With HSE06, we obtain for FeGaMn2 (space group F-43m) (remark: doubtful) a K0 of 75 GPa.